With PET-OMAD-S (machine-learned potential), we obtain for Li2BaMg2Ga2 (R-3m) (remark: without LO-TO splitting) a highest optical phonon frequency at Γ of 355 cm⁻¹.

Calculations on ordered CuIn0.5Al0.5O2 (P2/m) with PET-OMAD-S (machine-learned potential) yield a K_0 of 153 GPa.

With DFT (LDA), we obtain for V2Se (P4/nmm) a density of states within about 0.4 eV of the Fermi energy of 0.812 states/eV per atom.

Calculations on Au3SbSe4 (I-42m) with DFT-PBEsol yield a Θ_D (elastic) of 132.7 K.

With hybrid DFT (HSE06), we obtain for Cd5ZnSSe5 (R3) (-0.5% biaxial strain in the (0001) plane) a computed energy band gap of 1.8 eV.

Calculations on SrNiCuSi (P-6m2) with PET-OMat-S (machine-learned potential) (remark: without LO-TO splitting) yield a highest optical phonon frequency at Γ of 340 cm⁻¹.

With hybrid DFT (HSE06), we obtain for TaZrB4 (P6/mmm) a computed energy band gap of 0.0 eV.

With TM, we obtain for Mo3AsP2 (R32) a density of states within about 0.4 eV of the Fermi energy of 0.422 states/eV per atom and an alloy formation enthalpy from the P-6m2 parent compounds MoP and MoAs of 18.72 meV/atom.